{"compound": "Al2GeS", "space_group": "I-42d, tetragonal", "method": "r²SCANh", "magnetic moment [μB per atom]": 0.00}